## bcc Mo(110) roughened by 0.75 monolayer of its own atoms on random lattice sites, mean of 2 samples, 112 Å² surface cell
DFT-r2SCAN results
remark: not checked against measurements
k∥-conserving fraction of electron reflection: 0.38
interband reflection probability of electrons: 0.38

## cleavage of the Ge–H bond in the GeH$_2$(SiH$_3$)–H cluster model of SiGe by OH⁻ in aqueous solution, 3 further explicit waters, etchant at 1 mol/L, direct path with no adduct
DLPNO-CCSD(T)/CBS//B3LYP-D4 plus ωB97M-V/SMD solvation results
remark: this method missed its lab check; ωB97M-V's barriers for Ge and SiGe are far above those from measured etch rates
Gibbs free energy of activation ΔG‡ at 25 °C for the greatest climb from the reactants or any previously reached minimum: 132.9 kJ/mol
log10 k (Eyring, per bond, k in s⁻¹, 25 °C, 1 M etchant): -10.5

## gaseous Mo(PF3)4⁺, doublet, cation of: tetrakis(trifluorophosphine)molybdenum
ωB97X-D3(BJ) results
center-to-ligand d$_{min}$(Mo–P): 2.299 angstrom
maximum Mo–P distance (central atom to ligand): 2.392 angstrom
min ∠P-Mo-P: 86 degrees
maximum P–Mo–P valence angle: 179 degrees

## amorphous phase of InGaZnO$_4$ (3 K/ps quench), Ga atom (bonded to 4 O; 2.28 Å from the defect) at interstitial H (charge -1; as a hydroxyl; nearest metals Ga at 2.3 Å, Ga at 2.5 Å, In at 2.7 Å, In at 2.9 Å and Ga at 2.9 Å)
LAK on r2SCAN geometries results
remark: such values missed their lab check; a learned potential made the glass; it may ionize in a larger cell; metals trap two of the electrons, and in HSE06 such forms are almost never as stable as charge +1; includes a lasting rearrangement of the glass
C_Q(⁷¹Ga): -21.2 MHz

## Sn-doped, O-deficient polar orthorhombic Pca2_1 ZrO$_2$ with Sn on 6.25% of cation sites and uncompensated vacancies on 3.12% of O sites, stress-free, one quasi-random Zr30Sn2O62 cell, uniform polarization reversal with oxygen crossing the cation planes, through Pbcm
r2SCAN+rVV10 results
volume per cation at the transition state: 33.18 Å³
computed E$_{gap}$ (at the transition state): 2.97 eV

## Be-doped, O-deficient tetragonal Hf$_{0.5}$Zr$_{0.5}$O$_2$ (P42/nmc) with Be on 3.12% of cation sites and compensating vacancies on 1.56% of O sites, stress-free, one quasi-random Zr16Hf15BeO63 cell
r2SCAN+rVV10 results
ECN(Be): 3.9
mean interatomic distance from Be to its bonded neighbors: 1.667 angstrom
ECN(Hf): 6.5
mean interatomic distance from Hf to its bonded neighbors: 2.126 angstrom
ECN(Zr): 6.5
mean interatomic distance from Zr to its bonded neighbors: 2.146 angstrom

## gas-phase reaction RuO4 + cyclo[NHSiH2NHSiH2] → RuO3(cyclo[NSiH2NHSiH2])(OH), second reactant: a molecular model of a silazane ring of two Si; surface modeled: silicon nitride
transition-state theory with Eckart tunneling on r2SCAN-D4//ωB97X-D3(BJ) results
remark: not checked against measurements; a structure keeps a stray imaginary mode; spin-contaminated
log10 of the bimolecular rate constant in cm³/(molecule·s) at 100 °C (high-pressure limit): -29.4
log10 of the bimolecular rate constant in cm³/(molecule·s) at 200 °C (high-pressure limit): -26.2
log10 of the bimolecular rate constant in cm³/(molecule·s) at 300 °C (high-pressure limit): -24.0
log10 of the bimolecular rate constant in cm³/(molecule·s) at 400 °C (high-pressure limit): -22.5

## a-InGaZnO (In:Ga:Zn = 1:1:4), Zn atom (neighbours O at 1.95, 1.97, 1.98 and 1.99 Å; nearest metal Zn at 2.85 Å), defect-free, quenched sample 1
r2SCAN ΔSCF results
remark: not checked against measurements; a learned potential made the glass
Zn 2p core-level binding energy shift relative to the Zn average in the defect-free film: -0.20 eV

## Ru(0001) with a 0.25 ML p(2×2) O overlayer in hcp hollow sites, reaction Ru(dmbd)(CO)3 → Ru(dmbd)(CO)2* + CO* (dissociative adsorption; dmbd = 2,3-dimethylbutadiene), 1.01 nm² cell
r2SCAN+rVV10 results
remark: not checked against measurements
binding energy before reaction (negative if bound): -3.73 eV
energy of reaction, from isolated reactants to product: -3.64 eV
energy change from the separated reactants to the product, at the best site located: -4.04 eV

## dimerized Si(100)-(2×1) slab bearing one OH per dimer along one side of the row and one H per dimer along the other, bis(ethylcyclopentadienyl)ruthenium adsorbed on a full inhibitor layer of (dimethylamino)trimethylsilane (bound by SiMe3(NMe2) + H* → SiC3H9* + C2H7N; 3.4 per nm²), less one molecule per cell,, 1.18 nm² cell
transition-state theory on r2SCAN+rVV10 results
remark: not checked against measurements; with estimated vibrations
molecular desorption activation energy from the local Arrhenius slope at 250 °C: 0.82 eV
log10 of the pre-exponential for desorption of the adsorbed molecule without reaction, in s⁻¹, at 250 °C: 18.2
log10(k$_{des}$/s⁻¹) for molecular desorption at 150 °C: 8.5
log10(k$_{des}$/s⁻¹) for molecular desorption at 250 °C: 10.4
log10(k$_{des}$/s⁻¹) for molecular desorption at 350 °C: 11.6

## Al-doped SiGe (F-43m, 2.2×10²⁰ cm⁻³, 0.926% of Ge sites substituted), ordered alloy, periodic array of neutral dopants, at the undoped r2SCAN lattice, no spin-orbit coupling
LAK on r2SCAN geometries results
remark: the same calculation in HSE06 missed its lab check
optical effective mass of holes m*$_{opt}$: 0.310 m_e
bare plasma energy: 0.983 eV

## hydrolytic cleavage of the Si–O bond in a SiF$_3$-OGe(OH)$_3$ cluster representing the oxide of SiGe in water, 3 further explicit waters, in pure water, associative path
ωB97M-V/SMD//B3LYP-D4 results
remark: this method missed its lab check
Gibbs free energy of activation ΔG‡ at 25 °C for the greatest climb from the reactants or any previously reached minimum: 26.6 kJ/mol
log₁₀(k$_{TST}$/s⁻¹) per bond (pure H₂O, 25 °C): 8.1

## CH$_2$CC(a) → CHCC(a) + H(a) on RhAl(110)-Al/Rh
optB88-vdW//rev-vdW-DF2 results
remark: not checked against measurements
ΔE$_{rxn}$ (species adsorbed separately): 0.37 eV

## Cl segregant at the O-terminated Mo(110)/SiO$_2$(0001) coincidence interface (SiO$_2$ as α-quartz), one solute atom per 1.19 nm², matched at 17:6 surface cells, rotated by 4.7°, SiO2 strained by -0.9% and -4.3%
DFT-r2SCAN results
remark: not checked against measurements; an idealized interface, with no sites tried inside the SiO2; the partner has distorted
solute segregation energy to the lowest-energy site from a substitutional site in bulk Mo (negative if bound): -4.47 eV

## OSG (SiCOH) with one methyl group per three Si atoms (modeled as Si$_{30}$C$_{10}$O$_{55}$H$_{30}$), reaction Si-CH3 + HF → Si-F + CH4 of one molecule with one Si-CH3 bond, at the bond with the lowest transition state found
rev-vdW-DF2 on r2SCAN+rVV10 geometries results
remark: barely checked against measurements; the glass is a bond-switching model; probably about 0.2 eV too low, to judge by coupled cluster on molecules
activation energy relative to the molecule's lowest-energy state next to the bond: 1.64 eV

## 4H-silicon carbide, Mg incorporated on the Si sublattice paired with H in an interstitial position, 4H polytype, charge 0, spin 1/2, on the quasi-cubic site of Si, about C1 symmetry
PBEsol on HSE06 geometries results
total carbon spin population: 0.89 electrons
total hydrogen spin population: 0.01 electrons
total magnesium spin population: 0.04 electrons
total silicon spin population: 0.07 electrons

## titanium nitride [Fm$\bar{3}$m], B in an interstitial position, another low site, B next to 4 N, 1.84 Å from the nearest ideal N site
r2SCAN+rVV10 on rescaled r2SCAN geometries results
remark: not checked against measurements
energy above the r2SCAN ground-state configuration (B coordinated by 3 N and 1 Ti, ZPE not included): 0.05 eV

## β-gallium oxide, W incorporated on the Ga sublattice, on the Ga site with 6 O neighbours at a mean 2.00 Å, net spin 0 μB at charge +3 and 1 μB at charge +2
DFT-HSE06 results
remark: the host also self-traps holes; such barriers missed their lab check, and real ones can be far lower
classical hole trapping barrier from configuration-coordinate potential energy curves, defect charge +2 before capture: 0.18 eV
nonradiative hole capture barrier in the Marcus approximation, charge state +2 before capture: 0.16 eV

## one Ru atom on free-standing pristine monolayer 1H-TaS2
RPBE on rev-vdW-DF2 geometries results
remark: not checked against measurements; a trap on the path costs more to leave
ΔE‡ for passage through the sheet, relative to the landing site: 2.24 eV

## BPSG dielectric containing three boron and two phosphorus atoms per 14 silicon atoms (represented by Si$_{28}$B$_6$P$_4$O$_{75}$), one HCl molecule, at one cell's bottleneck, in a ring of 5 Si, 1 B, 1 P and 7 O atoms, centred 2.17 Å from the nearest atom of the undisturbed glass, closest contact H to O 1.82 Å
r2SCAN on r2SCAN+rVV10 geometries results
remark: not checked against measurements; the glass is a bond-switching model; for the intact gas, which may also react with the glass
energy barrier for permeation from the gas phase to the highest saddle point on the most favourable path through the glass: 1.23 eV
diffusion activation energy E$_D$ (maximum along the most favourable pathway through the glass, measured from the most stable site): 1.50 eV

## interstitial H in amorphous In-Ga-O with an In/Ga atomic ratio of 2/1, charge -1, with H bonded to Ga at 1.69 Å, In at 2.19 Å, and 2.38 Å from the nearest O
DFT-r2SCAN results
remark: a learned potential made the glass; this method's wavenumbers just missed their lab check
highest H vibrational frequency in the harmonic approximation: 1420 1/cm
Bader charge of H: -0.48 e

## TaH$_2$* + H* → TaH* + H$_2$* on Si-terminated TaSi$_2$(10$\bar{1}$2)
r2SCAN+rVV10//rev-vdW-DF2 results
remark: the same calculation in rev-vdW-DF2 missed its lab check; the surface itself rearranges
E$_a$ relative to separately adsorbed reactants: 1.26 eV

## clean Si(001)-(2×1) with a top layer of Ge, reaction Si2H6(g) → SiH3* + SiH3* (dissociative adsorption; the two halves go to neighbouring atoms of two dimers in one row) at whichever two nearby dimer atoms give the lowest path (bare Ge and bare Ge), 2.36 nm² cell
rev-vdW-DF2//r2SCAN+rVV10 results
remark: not checked against measurements
binding energy before reaction (negative if bound): -0.51 eV
energy of reaction, from isolated reactants to product: -1.50 eV
energy change from the separated reactants to the product, at the best site located: -1.72 eV

## a-InGaZnO (In:Ga:Zn = 1:4:1), In atom (neighbours O at 2.08, 2.11, 2.14, 2.15 and 2.23 Å; nearest metal Ga at 3.08 Å; 2.6 Å from the defect) at an O vacancy (charge +1; the missing O was bonded to 3 In and 1 Ga; nearest metals Ga at 1.9 Å, In at 2.3 Å, In at 2.6 Å, In at 2.6 Å and Ga at 3.2 Å)
LAK on r2SCAN geometries results
remark: a learned potential made the glass; this form is never the stable one in HSE06
s-channel spin population in the atom's projector augmented-wave sphere: 0.005 electrons
p spin population ρ$_p$ inside the atom's PAW sphere: -0.001 electrons
spin-up minus spin-down d occupation in the atom's PAW sphere: 0.000 electrons

## O vacancy in the near-interface region of amorphous Al$_2$O$_3$ on (001)-oriented bixbyite In$_2$O$_3$, 2.4 Å into the bixbyite In2O3 from interface 1
DFT-r2SCAN results
remark: one site in one model; one charge is only metastable; the same calculation in HSE06 missed its lab check
+2/+1 transition level above the VBM of bixbyite In$_2$O$_3$: 2.06 eV
+2/0 transition level above the VBM of bixbyite In$_2$O$_3$: 1.97 eV
+1/0 transition level above the VBM of bixbyite In$_2$O$_3$: 1.87 eV

## tmeda adsorbed on Co(0001), tmeda: tetramethylethylenediamine
rev-vdW-DF2 results
vibrational zero-point energy change accompanying adsorption: 0.04 eV
total net Bader charge summed over the adsorbate atoms: 0.01 e
adsorption-induced work function change at a coverage of one adsorbate per 0.85 nm²: -1.96 eV
upper end of the adsorbate's harmonic vibrational spectrum: 3020 1/cm

## gas-phase dissociation CuCp(PMe3) → Cu(PMe3) + Cp
PBE0-D3(BJ)//ωB97X-D3(BJ) results
remark: not checked against measurements
bond dissociation energy (BDE) at 0 K: 3.57 eV

## the gas-phase dissociative electron attachment e⁻ + CdBr2 → CdBr + Br⁻
B2GP-PLYP-D3(BJ)//ωB97X-D3(BJ) results
remark: not checked against measurements
0 K thermochemical threshold energy: 0.13 eV

## trinickel aluminide [Pm$\bar{3}$m], O$_{\mathrm{i}}$ migration
RPBE + harmonic transition-state theory on rescaled r2SCAN geometries and vibrations results
remark: not checked against measurements; run without spin, though r2SCAN would give the crystal moments
log10 of the diffusion coefficient in m²/s at 100 °C: -16.1
log10 of the diffusion coefficient in m²/s at 400 °C: -11.8
log10 of the diffusion coefficient in m²/s at 800 °C: -9.8
apparent activation energy of the diffusion coefficient at 400 °C: 0.72 eV
base-10 logarithm of the Arrhenius prefactor for diffusion in m²/s at 400 °C: -6.4

## C replacing O in the TiN(001)/m-HfO$_2$(010)/TiN(001) stack with 3.7 additional O per square nanometre, 2.2 Å from the electrode's outer plane at interface 1, at a site bonded to 2 Hf + 1 Ti, 9.4×10¹³ per cm²
DFT-r2SCAN results
remark: one site in one model; only its sign was checked against measurements
electron Schottky barrier shift (positive if the effective work function rises): 0.23 eV

## Li adatom on free-standing monolayer 2H-WSe$_2$
r2SCAN+rVV10 results
remark: depends on the cell's size; a carrier spreads over the cell; the carrier is lower when delocalised; such values missed their lab check
charge-state transition level (0/1−) referenced to the VBM: 2.06 eV
charge-state transition level (0/1−) under the CBM: -0.36 eV
(0/-1) charge transition level relative to the vacuum level: -3.29 eV

## gas-phase dissociative ionization e⁻ + GeMe2(SiH3) → GeMe2⁺ + SiH3 + 2 e⁻
PBE0-D3(BJ)//ωB97X-D3(BJ) results
remark: not checked against measurements
0 K thermochemical threshold energy: 9.74 eV